Crystal & Space group & System & measured & Method & Result \\
\hline
GeHf2O8Si & Cmm2, no. 35 & - & - & PBEsol & volumetric mass density 7.769 g/cm3; mean nearest-neighbour distance 1.872 angstrom; unit cell dimension a 6.418 angstrom; unit-cell edge length b 6.461 angstrom; unit-cell edge length c 6.038 angstrom; average distance from the Hf site to its 6 nearest neighbors 2.059 angstrom \\
Cd3PbSe4 & Amm2, no. 38 & - & - & PBEsol & volumetric mass density 5.825 g/cm3; mean nearest-neighbour distance 2.675 angstrom; unit cell dimension a 4.355 angstrom; unit-cell edge length b 9.099 angstrom; unit-cell edge length c 12.38 angstrom; average distance from the Se site to its 4 nearest neighbors 2.718 angstrom \\
In2O & Pn-3m, no. 224 & - & In2O (phase not stated): density = 6.99 g/cm³ & PBEsol & volumetric mass density 6.484 g/cm3; mean nearest-neighbour distance 2.170 angstrom; unit cell dimension a 5.011 angstrom; average distance from the In site to its 2 nearest neighbors 2.170 angstrom \\
O3PbZr & Pnma, no. 62 & - & O3PbZr (Pbam): density = 8.3 g/cm³ & r²SCAN & volumetric mass density 8.133 g/cm3; mean nearest-neighbour distance 2.194 angstrom; unit cell dimension a 5.855 angstrom; unit-cell edge length b 8.269 angstrom; unit-cell edge length c 5.843 angstrom; minimum nearest-neighbour distance for Pb 2.540 angstrom \\
C4Hf5Ti3 & P3m1, no. 156 & - & - & PBE & volumetric mass density 10.01 g/cm3; mean nearest-neighbour distance 2.353 angstrom; unit cell dimension a 3.184 angstrom; unit-cell edge length c 20.48 angstrom; average first-shell bond length around the Hf site 2.886 angstrom \\
Pb3Si & P-4m2, no. 115 & - & - & r²SCAN & volumetric mass density 7.562 g/cm3; mean nearest-neighbour distance 2.799 angstrom; unit cell dimension a 4.589 angstrom; unit-cell edge length c 6.776 angstrom; average distance from the Pb site to its 4 nearest neighbors 2.894 angstrom \\
Mo4S5Se3 & P3m1, no. 156 & - & - & PBE+D3(BJ) & volumetric mass density 5.958 g/cm3; mean nearest-neighbour distance 2.443 angstrom; unit cell dimension a 3.195 angstrom; unit-cell edge length c 24.63 angstrom; average distance from the Mo site to its 6 nearest neighbors 2.448 angstrom \\
AlLaO3 & P3m1, no. 156 & - & AlLaO3 (perovskite, R-3c): density = 6.532 g/cm³ (from unit-cell volume) & PBEsol & volumetric mass density 5.484 g/cm3; mean nearest-neighbour distance 2.046 angstrom; unit cell dimension a 3.523 angstrom; unit-cell edge length c 6.025 angstrom; average distance from the Al site to its 4 nearest neighbors 1.971 angstrom \\
NbSe4Sn & P-3m1, no. 164 & - & - & PBE+D3(BJ) & volumetric mass density 6.309 g/cm3; mean nearest-neighbour distance 2.659 angstrom; unit cell dimension a 3.647 angstrom; unit-cell edge length c 12.05 angstrom; average distance from the Nb site to its 6 nearest neighbors 2.636 angstrom \\
AlGaNP & Pmc2_1, no. 26 & - & - & PBE & volumetric mass density 3.817 g/cm3; mean nearest-neighbour distance 2.067 angstrom; unit cell dimension a 3.496 angstrom; unit-cell edge length b 6.118 angstrom; unit-cell edge length c 5.763 angstrom; average distance from the P site to its 4 nearest neighbors 2.341 angstrom \\
NiCoO2 & R-3m & - & - & PBE & volumetric mass density 6.374 g/cm3; mean nearest-neighbour distance 1.845 angstrom; unit cell dimension a 2.830 angstrom; unit-cell edge length c 16.86 angstrom; average distance from the Ni site to its 2 nearest neighbors 1.823 angstrom \\
hcp Ir & P6_3/mmc, no. 194 & - & Ir (Fm-3m): density = 22420 kg/m³ (at STP) & PBEsol & volumetric mass density 22.56 g/cm3; mean nearest-neighbour distance 2.708 angstrom; unit cell dimension a 2.721 angstrom; unit-cell edge length c 4.412 angstrom; average distance from the Ir site to its 12 nearest neighbors 2.715 angstrom \\
B20 NiSi & P213 & - & NiSi (B31 (MnP type), Pnma): density = 5.86 g/cm³ & PBE & volumetric mass density 6.248 g/cm3; mean nearest-neighbour distance 2.366 angstrom; unit cell dimension a 4.518 angstrom; average distance from the Ni site to its 13 nearest neighbors 2.588 angstrom \\
Pb4SeTe3 & R3m, no. 160 & - & - & PBEsol & volumetric mass density 8.213 g/cm3; mean nearest-neighbour distance 3.067 angstrom; unit cell dimension a 9.022 angstrom; unit-cell edge length c 11.10 angstrom; average distance from the Pb site to its 6 nearest neighbors 3.199 angstrom \\
ScAgO3 & P63cm & - & - & PBE & volumetric mass density 5.271 g/cm3; mean nearest-neighbour distance 2.064 angstrom; unit cell dimension a 6.204 angstrom; unit-cell edge length c 11.39 angstrom; average distance from the Sc site to its 7 nearest neighbors 2.235 angstrom \\
L12 Pt3Y & - & - & a = 4.075 Å (ordered Cu3Au type) & PBEsol & volumetric mass density 16.73 g/cm3; mean nearest-neighbour distance 2.871 angstrom; unit cell dimension a 4.060 angstrom; average distance from the Y site to its 12 nearest neighbors 2.871 angstrom \\
HfS10Sn4 & P-3m1, no. 164 & - & - & rVV10 & volumetric mass density 4.599 g/cm3; mean nearest-neighbour distance 2.612 angstrom; unit cell dimension a 3.725 angstrom; unit-cell edge length c 29.27 angstrom; average distance from the Hf site to its 6 nearest neighbors 2.582 angstrom \\
NW & C2/m, no. 12 & - & NW (phase not stated): density = 15940 kg/m³ & PBEsol & volumetric mass density 15.37 g/cm3; mean nearest-neighbour distance 2.065 angstrom; unit cell dimension a 4.084 angstrom; unit-cell edge length b 3.924 angstrom; unit-cell edge length c 5.447 angstrom; β angle of the conventional unit cell 101.6 degrees \\
CaIn2PSb & P6_3mc, no. 186 & - & - & PBE & volumetric mass density 4.840 g/cm3; mean nearest-neighbour distance 2.819 angstrom; unit cell dimension a 4.292 angstrom; unit-cell edge length c 18.17 angstrom; average distance from the Sb site to its 6 nearest neighbors 3.035 angstrom \\
Li2InPb & Fm-3m & +1% biaxial strain in the (001) plane & - & r²SCAN & volumetric mass density 6.745 g/cm3; mean nearest-neighbour distance 2.995 angstrom; minimum first-shell coordination distance d_min of Pb 2.995 angstrom; first-shell Pb bond distance (max.) 2.995 angstrom; ε⊥ (normal to the (001) plane) -1.089 % \\
InN4Sc3 & C2/c, no. 15 & - & - & PBEsol & volumetric mass density 5.518 g/cm3; mean nearest-neighbour distance 2.207 angstrom; unit cell dimension a 11.03 angstrom; unit-cell edge length b 6.390 angstrom; unit-cell edge length c 5.536 angstrom; β angle of the conventional unit cell 109.4 degrees \\
NdCd & Pm-3m & +1% biaxial strain in the (110) plane & - & PBEsol & volumetric mass density 7.624 g/cm3; mean nearest-neighbour distance 3.295 angstrom; minimum first-shell coordination distance d_min of Cd 3.295 angstrom; first-shell Cd bond distance (max.) 3.328 angstrom; ε⊥ (normal to the (110) plane) -0.541 % \\
O6Pb2SnZr & P4/mmm, no. 123 & - & - & PBE & volumetric mass density 8.323 g/cm3; mean nearest-neighbour distance 2.237 angstrom; unit cell dimension a 4.172 angstrom; unit-cell edge length c 8.257 angstrom; average distance from the Sn site to its 6 nearest neighbors 2.070 angstrom \\
Mo3N4W & Fmm2, no. 42 & - & - & r²SCAN & volumetric mass density 10.95 g/cm3; mean nearest-neighbour distance 2.153 angstrom; unit cell dimension a 5.702 angstrom; unit-cell edge length b 11.38 angstrom; unit-cell edge length c 9.871 angstrom \\